Computed values

Task: estimate the ωB97M-V//ωB97X-D3(BJ) result for the formation of Sn(SiCl2CH3)(CH3)3 from Sn(CH3)4 and SiCl2 via gas-phase insertion (remark: this method missed its lab check on activation energies).
Answer: activation enthalpy at 298 K (from separated reactants, singlet path) 52.3 kJ/mol

Task: estimate the CCSD(T)//ωB97X-D3(BJ) result for the formation of Ti(SiClF2)(CH3)Cl2 from Ti(CH3)Cl3 and SiF2 via gas-phase insertion (remark: the same calculation in ωB97M-V missed its lab check on activation energies; its basis overbinds saddles with such heavy atoms, so the barrier is probably too low).
Answer: activation enthalpy at 298 K (from separated reactants, singlet path) -0.3 kJ/mol

Q: What does r2SCAN-D4//ωB97X-D3(BJ) give for the homogeneous gas reaction Al(CH3)2Cl + O → Al(CH2)(CH3)Cl + OH (abstraction by O) (remark: the same calculation in ωB97M-V missed its lab check on activation energies; the saddle lies below the separated products)?
A: The activation enthalpy at 298 K (from separated reactants, triplet path) is -150.1 kJ/mol.

Q: What does PBE0-D3(BJ)//ωB97X-D3(BJ) give for the gas-phase oxidative addition of CH3CH2I to IrCl3 to form Ir(C2H5)Cl3I (remark: the same calculation in ωB97M-V missed its lab check on activation energies; strong spin-orbit coupling is left out; backside and radical paths weren't searched)?
A: The activation enthalpy at 298 K (from separated reactants, triplet path) is -1.0 kJ/mol.

Q: What does PW6B95-D3(BJ)//ωB97X-D3(BJ) give for the gas-phase ligand-exchange reaction WH2Cl3 + SiH4 → WH3Cl2 + SiH3Cl (remark: not checked against measurements; a structure keeps a stray imaginary mode; strong spin-orbit coupling is left out)?
A: The activation enthalpy at 298 K (from separated reactants, doublet path) is 46.9 kJ/mol.

Q: What does r2SCAN-D4//ωB97X-D3(BJ) give for the gas-phase protolysis Ti(CH3)Cl3 + CH3OH → Ti(CH3O)(CH3)Cl2 + HCl (remark: the same calculation in ωB97M-V missed its lab check on activation energies)?
A: The activation enthalpy at 298 K (from separated reactants, singlet path) is 5.6 kJ/mol.

Task: estimate the PW6B95-D3(BJ)//ωB97X-D3(BJ) result for PtHCl(CO)2 + H2 → PtH2(CO)2 + HCl (gas-phase protonolysis) (remark: the same calculation in ωB97M-V missed its lab check on activation energies).
Answer: activation enthalpy at 298 K (from separated reactants, singlet path) 127.3 kJ/mol

Task: estimate the ωB97M-V//ωB97X-D3(BJ) result for the gas-phase ligand metathesis Hf(N(CH3)2)4 + SiCl4 ⟶ Hf(N(CH3)2)3Cl + SiCl3N(CH3)2 (remark: not checked against measurements; a far lower saddle may exist).
Answer: activation enthalpy at 298 K (from separated reactants, singlet path) -57.6 kJ/mol